formula, case, theory, remark, result
hydroxyl-covered hexagonal La₂O₃(0001) (OH coverage 10.0 nm⁻²), "reaction O-H* + HfCl4 → O-HfCl3* + HCl, 1.20 nm² cell, gas at 10 Pa", transition-state theory on r2SCAN+rVV10, "not checked against measurements; other bonds change too; the slab has a lower form; the surface has many forms, and lower ones may exist", log10 of the pre-exponential factor for product desorption in s⁻¹ at 250 °C 15.3; log10 of the desorption rate constant of the gaseous product in s⁻¹ at 250 °C 10.1
amorphous HfO₂ film surface with an areal OH density of 6.7/nm², "reaction O-H* + Hf(NEtMe)4 → O-Hf(NEtMe)3* + HNEtMe (Hf(NEtMe)4 = tetrakis(ethylmethylamido)hafnium) at a full inhibitor layer of (dimethylamino)trimethylsilane (bound by SiMe3(NMe2) + H* → SiC3H9* + C2H7N; 2.5 per nm²), 1.19 nm² cell, gas at 10 Pa", transition-state theory on r2SCAN+rVV10, "not checked against measurements; a surface atom is drawn up, over an unknown barrier; one patch of a glass that a learned potential made; other bonds change too; with estimated vibrations", log10 of the pre-exponential factor for product desorption in s⁻¹ at 250 °C 20.0; log10 of the desorption rate constant of the gaseous product in s⁻¹ at 250 °C 10.4
amorphous SiO₂ film surface with an areal OH density of 4.1/nm², "reaction O-H* + Ru(EtCp)2 → O-Ru(EtCp)* + EtCpH (Ru(EtCp)2 = bis(ethylcyclopentadienyl)ruthenium) at a full inhibitor layer of 1,2,4-triazole (bound by triazole + OH* → C2H2N3* + H2O; 3.4 per nm²), less one molecule per cell,, 1.45 nm² cell, gas at 10 Pa", transition-state theory on r2SCAN+rVV10, not checked against measurements; one patch of a glass that a learned potential made; the slab has a lower form; with estimated vibrations, log10 of the pre-exponential factor for product desorption in s⁻¹ at 250 °C 20.5
amorphous TiO₂ film surface with an areal OH density of 4.1/nm², "reaction [C4H9O3P]H* + Ru(EtCp)2 → [C4H9O3P]Ru(EtCp)* + EtCpH (Ru(EtCp)2 = bis(ethylcyclopentadienyl)ruthenium) at a full inhibitor layer of butylphosphonic acid (bound by BuPO3H2 + OH* → PC4H10O3* + H2O; 3.4 per nm²), 1.46 nm² cell, gas at 10 Pa", transition-state theory on r2SCAN+rVV10, not checked against measurements; one patch of a glass that a learned potential made; with estimated vibrations, log10 of the pre-exponential factor for product desorption in s⁻¹ at 250 °C 18.9; log10 of the desorption rate constant of the gaseous product in s⁻¹ at 250 °C 6.1
"hydroxylated monoclinic ZrO2(-111), with 4.5 bridging OH per nm²", "reaction [C4H10O3P]H* + Hf(NMe2)4 → [C4H10O3P]Hf(NMe2)3* + HNMe2 (Hf(NMe2)4 = tetrakis(dimethylamido)hafnium) at a full inhibitor layer of butylphosphonic acid (bound by BuPO3H2 + OH* → PC4H10O3* + H2O; 4.5 per nm²), less one molecule per cell,, 1.33 nm² cell, gas at 10 Pa", transition-state theory on r2SCAN+rVV10, not checked against measurements; a chelated product may be lower; the reference layer relaxed to a lower form; with estimated vibrations, log10 of the pre-exponential factor for product desorption in s⁻¹ at 250 °C 15.5; log10 of the desorption rate constant of the gaseous product in s⁻¹ at 250 °C 7.2